rutile VO2 (space group P4_2/mnm) | LDA | DOS within ~0.4 eV of EF: 0.727 states/eV per atom